DFT results

Task: estimate the DFT-PBE result for PbSiGe₂(112̄0) [P3m1, trigonal] (4.2 Å film) (remark: doubtful).
Answer: mean density of states in a window of roughly ±0.2 eV centred on E_F 0.297 states/eV per atom